DFT results

compound & space group & case & measured & theory & remark & conduction band minimum below the vacuum level [eV] \\
\hline
CsLiCrO4 & F-43m & (110) surface, 8.7 Å film & - & PBE & doubtful & 4.24 \\
BiSbS3 & R3m & sheet, 3 layers & - & HSE06@PBE & doubtful & 5.02 \\
elpasolite dipotassium sodium hexafluoroaluminate & - & (1 1 0) face, 11.5 Å slab & - & PBEsol & - & 1.88 \\
potassium iodide & Fm$\bar{3}$m, #225 & (0 0 1) face, 10.5 Å slab & KI (Fm-3m): electron affinity 1.1 eV & PBEsol & - & 1.70 \\
HfSTe & P63mc & sheet, 4 layers & - & r2SCAN & doubtful & 5.36 \\
ordered In$_{0.4}$Ga$_{0.4}$Al$_{0.2}$As & R3m, #160 & (11$\bar{2}$0) face, 4.1 Å slab & - & LDA & - & 3.77 \\
PbGe$_3$SSe$_2$Te & - & nanosheet & - & PBEsol & doubtful & 3.19 \\
corundum-type In2O3 & R-3c & (0001) surface, 7.4 Å film & In2O3 (Ia-3): electron affinity 4.5 eV & PBE0@PBE & - & 4.55 \\